Calculations on La2Ir3Al (R-3m) with DFT-r2SCAN yield a plasma frequency ωp of 3.63 eV, a √⟨v_F²⟩ of 5.34 ×10⁵ m/s, a ρ0 × λ of 21.2 ×10⁻¹⁶ Ω m², a minimum plasma frequency of 3.62 eV, an ωp,max of 3.64 eV and a product of resistivity and electron mean free path along the most favourable axis of 21.0 ×10⁻¹⁶ Ω m². Calculations on AcSbOSe2 (P4/nmm) with r2SCAN+rVV10 yield a Vzz at the Ac nucleus of 20.6 ×10²¹ V/m², a ηQ(Ac) of 0.00, a Vzz at the Sb nucleus of -18.8 ×10²¹ V/m², a ηQ(Sb) of 0.00, a Sb quadrupolar coupling magnitude of 247 MHz and a highest NQR transition frequency for Sb of 74.0 MHz.